First-principles data

DFT-PBE run on Zr₃CN₂ (P3̄m1, trigonal), neutral V_N center, 24-atom cell, from the pure elements finished: formation energy = 3.13 eV
AM05 run on CaI₂ (Pnnm, orthorhombic), neutral Hᵢ center, 24-atom cell, Ca-rich finished: formation energy = 2.00 eV
DFT-PBE run on AlNb₂C MAX phase, neutral V_Al center, under -0.75% of biaxial strain in the (0001) plane (on the ordered crystal's own axes), 32-atom cell, from the pure elements finished: formation energy = 3.25 eV
MACE-MPA-0 (machine-learned potential) run on Al2CS (R3m), neutral S-on-C antisite, 28-atom cell, from the pure elements finished: formation energy = -0.80 eV
PET-OMat-S (machine-learned potential) run on Zn₂Cd₃MgTe₆ (P3m1, trigonal), neutral V_Te center (site 4 of 6), 36-atom cell, from the pure elements finished: formation energy = 2.58 eV
DFT-r2SCAN run on ordered Ge₀.₁₂₅Si₀.₈₇₅ (P1, triclinic), neutral Ge_Si center (site 3 of 7), 32-atom cell, Ge-rich (remark: doubtful: it includes the strain energy of another functional's geometry) finished: formation energy = 0.05 eV
PET-OMat-S (machine-learned potential) run on ZnSiN₂ (P3m1, trigonal), neutral V_N center (next to 1 Si), 36-atom cell, from the pure elements finished: formation energy = 1.29 eV
LAK run on NaKSb₂O₆ (R3, rhombohedral), neutral V_Na center, 40-atom cell, from the pure elements (remark: doubtful: it includes the strain energy of another functional's geometry) finished: formation energy = 5.39 eV
r2SCAN+rVV10 run on SnKAs (P6₃mc, hexagonal), neutral Liᵢ center, 24-atom cell, from the pure elements (remark: doubtful: it includes the strain energy of another functional's geometry) finished: formation energy = 0.54 eV
PBE+D3(BJ) run on 1T'-TaTe₂ (C2/m, monoclinic), neutral V_Te center (site 1 of 3), 27-atom cell, Te-rich finished: formation energy = 2.79 eV
DFT-PBEsol run on AlIn₂N₃ (Cmc2₁, orthorhombic), neutral V_In center (site 2 of 2), 24-atom cell, from the pure elements finished: formation energy = 6.39 eV
PBE+D3 run on ordered InAs₀.₅Sb₀.₅ (P4̄m2, tetragonal), neutral V_As center, 32-atom cell, from the pure elements (remark: doubtful: it includes the strain energy of another functional's geometry) finished: formation energy = 2.40 eV
PBE+D3(BJ) run on In4Se3S (P3m1), neutral Se vacancy (site 2 of 3), 32-atom cell, from the pure elements finished: formation energy = 2.29 eV
SevenNet-0+D3(BJ) (machine-learned potential) run on Al₂GaInN₄ (Cm, monoclinic), neutral V_N center (site 8 of 8), 32-atom cell, from the pure elements finished: formation energy = 3.21 eV
DFT-r2SCAN run on InGa2AlSb4 (R3m), neutral Al-on-Ga antisite (site 1 of 2), 32-atom cell, from the pure elements finished: formation energy = -0.05 eV
DFT-PBEsol run on Hf3Nb5N8 (Pmm2), neutral N vacancy (site 3 of 4), 32-atom cell, from the pure elements (remark: doubtful) finished: formation energy = 3.26 eV
MACE-MPA-0 (machine-learned potential) run on fcc Ag, neutral Cᵢ center, 27-atom cell, from the pure elements finished: formation energy = 4.00 eV
PET-OMat-S+D3(BJ) (machine-learned potential) run on chalcopyrite CdGeAs₂, neutral Ge_As center, 32-atom cell, from the pure elements finished: formation energy = 0.62 eV
DFT-PBE run on ZB InP, neutral Hᵢ center, 32-atom cell, In-rich finished: formation energy = 1.67 eV
r2SCAN+rVV10 run on 2H graphite (C), neutral V_C center (site 2 of 2), under +3% of biaxial strain in the (0001) plane, 48-atom cell, from the pure elements (remark: doubtful: the cell's symmetry or starting geometry may have kept it from a lower structure) finished: formation energy = 8.02 eV
PET-OMat-S+D3(BJ) (machine-learned potential) run on Cd2ZnSTe2 (P3m1), neutral Te-on-Cd antisite (next to 3 S and 1 Te), 24-atom cell, from the pure elements finished: formation energy = 2.53 eV
DFT-PBEsol run on GaAlNAs (P3m1), neutral Al-on-Ga antisite, 36-atom cell, from the pure elements finished: formation energy = -1.13 eV
PET-OMat-S+D3(BJ) (machine-learned potential) run on Al₂GaB₃N₆ (Cm, monoclinic), neutral V_B center (site 3 of 3), 36-atom cell, from the pure elements finished: formation energy = 5.82 eV
PET-OMat-S+D3(BJ) (machine-learned potential) run on ZrSiS (P4/nmm), neutral S-on-Si antisite, 24-atom cell, from the pure elements finished: formation energy = 0.07 eV